With HSE06, we obtain for B4NP2As (Pmm2, #25) a density of 3.830 g/cm³, a mean distance to the nearest neighbour of 1.870 Å, a lattice constant a of 3.097 Å, a lattice constant b of 3.105 Å, a lattice constant c of 8.753 Å and a mean distance from the B site to its first shell of neighbours of 1.881 Å.
Calculations on W (I4/mmm) with PBEsol yield a density of 19.06 g/cm³, a mean distance to the nearest neighbour of 2.666 Å, a lattice constant a of 2.666 Å, a lattice constant c of 4.507 Å and a mean distance from the W site to its 12 nearest neighbours of 2.847 Å. Measurements on W (cubic, Im-3m) find a density of 19.3 g/cm³.
With r2SCAN+D3(BJ), we obtain for HfZr2PtS8 (P2/m, #10) a density of 5.260 g/cm³, a mean distance to the nearest neighbour of 2.490 Å, a lattice constant a of 5.820 Å, a lattice constant b of 3.631 Å, a lattice constant c of 12.14 Å and a β of the conventional cell of 90.96 °.
Calculations on Ta2IrGe2 (P4/mbm, #127) with r²SCAN yield a density of 14.49 g/cm³, a mean distance to the nearest neighbour of 2.534 Å, a lattice constant a of 6.215 Å, a lattice constant c of 4.150 Å and a mean distance from the Ta site to its 15 nearest neighbours of 3.008 Å.
Calculations on V6RuCo (Pm-3, #200) (+1% uniaxial strain along [001]) with r²SCAN yield a density of 7.454 g/cm³, a mean distance to the nearest neighbour of 2.395 Å, a shortest distance from Co to its first shell of neighbours of 2.610 Å, a longest distance from Co to its first shell of neighbours of 2.636 Å and a mean transverse strain of -0.236 %.
Calculations on silicon disulfide (P63/mmc, #194) with r2SCAN+D3(BJ) yield a density of 2.827 g/cm³, a mean distance to the nearest neighbour of 2.354 Å, a lattice constant a of 3.217 Å, a lattice constant c of 12.09 Å and a shortest distance from Si to another atom of 2.354 Å. In the lab, SiS2 (Ibam) shows a density of 2020 kg/m³ (298 K).
With r²SCAN, we obtain for MgCd3Zr4Bi4 (Amm2) a density of 8.588 g/cm³, a mean distance to the nearest neighbour of 3.057 Å, a lattice constant a of 6.376 Å, a lattice constant b of 6.377 Å, a lattice constant c of 14.86 Å and a mean distance from the Zr site to its 12 nearest neighbours of 3.163 Å.
With HSE06, we obtain for AcLaTl2Te3Se (P1, #1) a density of 6.718 g/cm³, a mean distance to the nearest neighbour of 3.221 Å, a lattice constant a of 9.344 Å, a lattice constant b of 9.347 Å and a lattice constant c of 9.716 Å.